DFT results

According to ωB97M-V/SMD//B3LYP-D4, the fourth intermediate in the aqueous cleavage of the Si-N bond of Si(SiH3)(NH2)2-NHSiH3 (a cluster model of silicon-rich nitride) by HF2⁻ (3 further explicit waters, etchant at 1 mol/L, associative path; at this point: adduct) has a bond order (Wiberg) of the Si–N linkage to the departing fragment of 0.36, an intrinsic atomic orbital (IAO) charge on the Si center of 1.53 e and an IAO partial charge of the leaving nitrogen atom of -0.91 e.